{"compound": "tetragonal CuBe2BS4", "space_group": "I-42m, no. 121", "system": "temperature: 300", "method": "HSE06", "largest principal value of the lattice thermal conductivity tensor at room temperature (HSE06, phonon BTE) [W m-1 K-1]": 22.08, "direction-averaged LTC in the isotopically pure limit at room temperature (phonon BTE at the HSE06 level) [W m-1 K-1]": 21.57, "4ph share of the total scattering rate of heat-carrying phonons at room temperature (HSE06 phonon BTE) [%]": 6.5, "phonon mean free path at 50% cumulative lattice thermal conductivity at room temperature (BTE, HSE06) [nm]": 193.7, "κ_lat (a axis, 300 K, HSE06 BTE) [W m-1 K-1]": 20.70, "lattice thermal conductivity κ_b at room temperature from HSE06 BTE calculations [W m-1 K-1]": 20.70}
{"compound": "monoclinic Hg2Ga4GeSiP8", "space_group": "Pm, no. 6", "system": "temperature: 300, grain: 50", "method": "HSE06", "largest principal value of the lattice thermal conductivity tensor at room temperature (HSE06, phonon BTE) [W m-1 K-1]": 14.15, "direction-averaged LTC in the isotopically pure limit at room temperature (phonon BTE at the HSE06 level) [W m-1 K-1]": 12.96, "4ph share of the total scattering rate of heat-carrying phonons at room temperature (HSE06 phonon BTE) [%]": 9.8, "phonon mean free path at 50% cumulative lattice thermal conductivity at room temperature (BTE, HSE06) [nm]": 598.2, "κ_lat (a axis, 300 K, HSE06 BTE) [W m-1 K-1]": 12.70, "lattice thermal conductivity κ_b at room temperature from HSE06 BTE calculations [W m-1 K-1]": 14.15}
{"compound": "monoclinic AgCdGaTe3", "space_group": "Cm, no. 8", "system": "temperature: 300", "method": "HSE06", "largest principal value of the lattice thermal conductivity tensor at room temperature (HSE06, phonon BTE) [W m-1 K-1]": 2.40, "direction-averaged LTC in the isotopically pure limit at room temperature (phonon BTE at the HSE06 level) [W m-1 K-1]": 2.26, "4ph share of the total scattering rate of heat-carrying phonons at room temperature (HSE06 phonon BTE) [%]": 22.2, "phonon mean free path at 50% cumulative lattice thermal conductivity at room temperature (BTE, HSE06) [nm]": 89.6, "κ_lat (a axis, 300 K, HSE06 BTE) [W m-1 K-1]": 2.22, "lattice thermal conductivity κ_b at room temperature from HSE06 BTE calculations [W m-1 K-1]": 2.40}
{"compound": "orthorhombic ZnGa2GeN4", "space_group": "Pmn2_1, no. 31", "system": "temperature: 300, grain: 1000", "method": "HSE06", "largest principal value of the lattice thermal conductivity tensor at room temperature (HSE06, phonon BTE) [W m-1 K-1]": 95.20, "direction-averaged LTC in the isotopically pure limit at room temperature (phonon BTE at the HSE06 level) [W m-1 K-1]": 100.66, "4ph share of the total scattering rate of heat-carrying phonons at room temperature (HSE06 phonon BTE) [%]": 3.2, "phonon mean free path at 50% cumulative lattice thermal conductivity at room temperature (BTE, HSE06) [nm]": 610.9, "κ_lat (a axis, 300 K, HSE06 BTE) [W m-1 K-1]": 90.60, "lattice thermal conductivity κ_b at room temperature from HSE06 BTE calculations [W m-1 K-1]": 90.92}